amorphous SiO2 with 4.1 OH/nm², reaction O-H* + WCl5 → O-WCl4* + HCl at a full inhibitor layer of (dimethylamino)trimethylsilane (bound by SiMe3(NMe2) + H* → SiC3H9* + C2H7N; 2.8 per nm²), simulation cell cross-section 1.45 nm² by HSE06-D3(BJ)//r2SCAN+rVV10 (remark: not checked against measurements; one patch of a glass that a learned potential made; the slab has a lower form) => transition-state energy (relative to the separated reactants) 1.62 eV, activation barrier (from the adsorbed state) 2.34 eV, shift of the transition-state energy by the inhibitor (inhibited less uninhibited surface, each at its best site) 2.18 eV, reaction energy (from the separated reactants to the adsorbed products) 1.01 eV, reaction energy (from the separated reactants to the separated products) 0.24 eV
substitutional carbon on the silicon site in the vicinity of the polar-face 4H-SiC/SiO2 interface, 0.8 Å into the 4H-SiC from interface 1, the Si face, (0001), of 4H-SiC against SiO2, at a site bonded to 3 C + 1 O by r²SCAN (remark: one site in one model; includes a wider rearrangement of the stack; the same calculation in HSE06 missed its lab check) => transition level above valence band of 4H-SiC (+2/0) 0.18 eV
freestanding (110)-oriented ZrO2 thin film 8 cation layers thick, cut from the ferroelectric orthorhombic Pca2_1 phase, in-plane variable-cell relaxation, area A taken as cut, bare surfaces, polar axis ∥ [001] by r2SCAN+rVV10 (remark: not checked against measurements) => lower principal in-plane strain from the bulk's lattice (positive if tensile) -0.63 %, higher principal in-plane strain from the bulk's lattice (positive if tensile) 1.15 %, energy gained by relaxing the in-plane lattice 4.8 meV per cation
gas-phase dissociative ionization e⁻ + BBr3(NCMe) → BBr2(NCMe)⁺ + Br + 2 e⁻, NCMe: acetonitrile by CCSD(T)//ωB97X-D3(BJ) (remark: not checked against measurements) => thermochemical threshold energy at 0 K 9.32 eV
MoO(PhEt) adsorbed on Mo(111), PhEt: ethylbenzene by rev-vdW-DF2 => shortest bond from adsorbate Mo to surface Mo 2.60 Å, shortest bond from adsorbate C to surface Mo 2.23 Å, shortest bond from adsorbate H to surface Mo 2.08 Å, shortest bond from adsorbate O to surface Mo 1.90 Å, longest C-C bond length within the adsorbate 1.52 Å, longest Mo-C bond length within the adsorbate 2.50 Å
the gas-phase dissociative ionization e⁻ + triazole → C2H2N3⁺ (SMILES C1=NC=N[N]1) + H + 2 e⁻, parent molecule: 1,2,4-triazole by PBE0-D3(BJ)//ωB97X-D3(BJ) (remark: a ground state's spin is unsure) => thermochemical threshold energy at 0 K 14.75 eV
Al(OH)2⁺ formation from gas-phase AlCl(OH)2 (e⁻ + AlCl(OH)2 → Al(OH)2⁺ + Cl + 2e⁻) by ωB97M-V//ωB97X-D3(BJ) (remark: not checked against measurements; a structure keeps a stray imaginary mode) => thermochemical threshold energy at 0 K 12.32 eV
gas-phase reaction e + BFCl2 → BCl2 + F⁺ + 2e by PBE0-D3(BJ)//ωB97X-D3(BJ) (remark: not checked against measurements) => thermochemical threshold energy at 0 K 24.34 eV
the product complex of the gas-phase silylation Ru(EtCp)(dmpd) + SiH4 → Ru(EtCp)(SiH3) + Hdmpd, singlet; Hdmpd: 2,4-dimethyl-1,3-pentadiene, dmpd: 2,4-dimethylpentadienyl by ωB97X-D3(BJ) => Ru-C distance (bond that the reaction breaks) 2.11 Å, Ru-C Mayer bond order (bond that the reaction breaks) 2.37, H-Si distance (bond that the reaction breaks) 2.81 Å, H-Si Mayer bond order (bond that the reaction breaks) 0.00, Ru-Si distance (bond that the reaction forms) 2.35 Å, Ru-Si Mayer bond order (bond that the reaction forms) 0.82
amorphous Ga-Zn oxide (Ga:Zn = 1:1), O atom (neighbours Ga at 1.87 Å (which has 4 O), Ga at 1.88 Å (4 O), Zn at 2.00 Å (3 O); 3.35 Å from the defect) at an O vacancy holding one H (charge 0; as H on metal; the missing O was bonded to 2 Ga and 1 Zn; nearest metals Ga at 1.8 Å, Zn at 2.0 Å, Ga at 2.9 Å, Zn at 3.0 Å and Zn at 3.1 Å) by r²SCAN (remark: not checked against measurements; a learned potential made the glass; this form is never the stable one in HSE06) => isotropic ¹⁷O hyperfine coupling -63.4 MHz, principal ¹⁷O hyperfine value (smallest in size) -53.4 MHz, principal ¹⁷O hyperfine value (middle in size) -53.6 MHz, principal ¹⁷O hyperfine value (largest in size) -83.2 MHz
hydrogenated a-SiCN containing 39 atom % H (Si36N22C28H54 supercell), reaction Si-C + NH3 → Si-NH2 + H-C of one molecule with one Si-C bond, one representative site, d(Si–C) = 1.85 Å, attacked Si bound to 1 N + 3 C, leaving C to 1 H + 3 Si, ∠Si–C–X = 104°, 111°, 116° by r2SCAN on r2SCAN+rVV10 geometries (remark: not checked against measurements; the glass is a bond-switching model) => energy of the molecule beside the bond before it reacts (relative to the free gas and the empty glass) -0.20 eV
OsAl in Pm-3m, Os on Al's site by RPBE (remark: it's magnetic in only some functionals) => local magnetic moment of the Os defect atom along the cell's 0.93 μB
bare (0001) surface of α-Al2O3, C atom (in CF; bonded to F, and to O and Al of the surface) of reacted CF2 (split into CF (on Al and O) and F (on Al)), adsorbed at a surface density of 0.73 × 10¹⁴ per cm² by r2SCAN ΔSCF on r2SCAN+rVV10 geometries (remark: not checked against measurements; other products may be lower) => initial-state part of the C 1s shift (relative to C bonded to 2 F in gaseous CF2) -0.96 eV
bare Cu(111), C atom (bonded to 2 H, N and C; one of 2 alike) of intact adsorbed ethylenediamine, coverage 1.14 per nm² by RPBE ΔSCF on r2SCAN+rVV10 geometries (remark: its lab check passed, but had no case like this; the hole is probably overscreened in this small cell) => core-level C 1s binding energy (from the Fermi level, calibrated to one measured line) 286.75 eV
S substituting for Si at the metastable form of the coincidence interface of Si-terminated NiSi2(111) with O-terminated α-quartz SiO2(0001), one solute per 0.88 nm² of interface, lattice-matched at 7:4 surface cells with a 19.1° twist, mismatch strain of 2.4% and 2.4% taken up by SiO2 by RPBE (remark: not checked against measurements; an idealized interface, with no sites tried inside the SiO2; the partner has distorted; the clean interface may be only metastable; the two sides sheared, so it depends on the coverage; the solute relaxes over 1 Å off that site) => segregation energy from a substitutional site in bulk NiSi2 (negative if bound) (most stable site) -1.42 eV
N on O's site in amorphous InGaZnO4 of low density (4.75 g/cm³), at an O site originally bonded to Ga at 1.86 Å, Ga at 1.89 Å, In at 2.23 Å by HSE06 (remark: a learned potential made the glass; not checked against measurements, and a related check on crystals missed; one site in one model) => reaction energy of filling the O vacancy (negative if favourable) (from ½N2, charge 0 when empty and -1 when filled, Fermi level at the conduction band minimum) -0.39 eV, reaction energy of filling the O vacancy (negative if favourable) (from ½N2, charge +2 when empty and -1 when filled, Fermi level at the conduction band minimum) -0.88 eV
Ru(0001), with a full layer of H in fcc hollows, (dimethylamino)trimethylsilane adsorbed, 1.01 nm² cell by r2SCAN+rVV10 (remark: not checked against measurements) => molecular adsorption energy (negative if bound) -0.71 eV
reaction TiCpCl3* + H* → TiCpCl2* + HCl* on Si-terminated C54-TiSi2(111) by rev-vdW-DF2 (remark: this method missed its lab check; only an estimate, as no saddle converged) => activation barrier from the separately adsorbed reactants 0.96 eV
Mo3/Pt(111), minimum-energy configuration found, non-reacted with the surface by r2SCAN+rVV10 (remark: this method missed its lab check; the program warned about an electronic state) => binding energy per atom against isolated adatoms (positive if bound) 0.44 eV, energy to detach one atom as an isolated adatom 1.04 eV, energy per atom relative to the bulk metal 1.04 eV, binding energy per atom against free atoms (positive if bound) 4.94 eV
w-AlN, Ti dopant on an Al site, charge +1, atom: Al with 4 N at 1.88 to 1.92 Å, 3.1 Å from the defect by PBEsol ΔSCF on r2SCAN geometries (remark: such values missed their lab check, which had only other elements) => core-level Al 2p binding-energy shift (relative to the perfect crystal) 0.55 eV
electron-induced heterolysis SbBr2(NH2) → SbBr2⁺ + NH2⁻ in the gas phase by r2SCAN-D4//ωB97X-D3(BJ) (remark: not checked against measurements) => thermochemical threshold energy at 0 K 10.19 eV
amorphous HfO2 with 6.7 OH/nm², tetrakis(dimethylamido)hafnium adsorbed on a full inhibitor layer of benzenethiol (bound by PhSH + OH* → C6H5S* + H2O; 4.2 per nm²), simulation cell cross-section 1.19 nm² by optB88-vdW//r2SCAN+rVV10 (remark: not checked against measurements; one patch of a glass that a learned potential made) => molecular adsorption energy (negative if bound) -1.00 eV
gas-phase ligand-exchange reaction TiI4 + BH3 → TiHI3 + BH2I by ωB97X-D3(BJ) => Ti-H distance (new bond in the first product) 1.65 Å, Ti-H Mayer bond order (new bond in the first product) 0.97, Hirshfeld charge on the Ti in the first product 0.24 e, B-I distance (new bond in the second product) 2.10 Å, B-I Mayer bond order (new bond in the second product) 1.36, Hirshfeld charge on the B in the second product 0.12 e
wurtzite ZnO with Se on 4.17% of the anion sites, stress-free, Zn48O46Se2 cell by LDA (remark: not checked against measurements) => lattice constant a 3.216 Å, lattice constant c 5.199 Å